[r2SCAN] SnSi2Ge (Cm): crystal density = 4.259 g/cm³, average nearest-neighbor distance = 2.433 Å, unit-cell parameter a = 15.20 Å, lattice parameter b = 4.058 Å, c lattice constant = 7.061 Å, lattice parameter β (conventional cell) = 117.6 degrees